* WMo3Se6Te2 in Pm: PBE+D3(BJ) (remark: doubtful) mean electron effective mass 0.49 electron masses
* SnSSe in P3m1, sheet, 2 layers: PBE+D3(BJ) mean electron effective mass 0.34 electron masses
* delta-GaSe in P63mc: r2SCAN+D3(BJ) mean electron effective mass 0.14 electron masses [experiment: GaSe (hexagonal, P63/mmc): electron mass 0.5 m_e (in the basal plane)]
* CdI2-type HfS2, two-dimensional crystal, 1-layer slab: GLLB-SC mean electron effective mass 0.45 electron masses
* Sc4InN5 in C2/m: DFT-PBEsol mean electron effective mass 0.41 electron masses
* SnGeSi4O12 in C2: DFT-PBE mean electron effective mass 0.66 electron masses
* BaPbHfZrO6 in Pmmm: DFT-PBE (remark: doubtful) mean electron effective mass 0.65 electron masses
* CsSnI2Cl in P4/mmm: optB88-vdW mean electron effective mass 0.12 electron masses